Calculated properties

Q: What does r2SCAN+rVV10 give for a (0 1 0)-oriented surface of YInTe₃ in Ama2, orthorhombic?
A: The ionization energy is 5.74 eV.

Q: What does r2SCAN+rVV10 give for the (100) surface of SiC6P2H18Cl4 in P21/c?
A: The ionization energy is 6.26 eV.

Task: estimate the r²SCAN result for a (0001)-oriented surface of PtSe₂ in R3̄m, rhombohedral.
Answer: ionization energy 5.58 eV

Q: What does r²SCAN give for a (1 1 0)-oriented surface of CaReN₃ in C2/c, monoclinic?
A: The ionization energy is 5.39 eV.

Q: What does r2SCAN+rVV10 give for a (0 1 0)-oriented surface of AgCd₂GaSe₄ in Cm, monoclinic?
A: The ionization energy is 5.65 eV.

Task: estimate the r2SCAN+rVV10 result for a (1 0 1̄)-oriented surface of Fe₂VSe₃ in P2₁/m, monoclinic.
Answer: ionization energy 5.09 eV

Q: What does r2SCAN+rVV10 give for the (0001) surface of K4HgAs2 in R-3m?
A: The ionization energy is 2.52 eV.

Task: estimate the r²SCAN result for a (1 0 0)-oriented surface of Ag₂HgSiSe₂S₂ in C2, monoclinic.
Answer: ionization energy 5.13 eV

Q: What does r²SCAN give for a (1 1 0)-oriented surface of Li₂BaSrH₆ in P4/mmm, tetragonal?
A: The ionization energy is 5.23 eV.

Q: What does r2SCAN+rVV10 give for the (102) surface of CuCd2GaSe4 in I-42m?
A: The ionization energy is 5.26 eV.

Q: What does r2SCAN+rVV10 give for the (110) surface of In2GeS in I-42d?
A: The ionization energy is 5.02 eV.

Task: estimate the r2SCAN+rVV10 result for a (0 0 1)-oriented surface of HgCdAsBr in Pmma, orthorhombic.
Answer: ionization energy 5.88 eV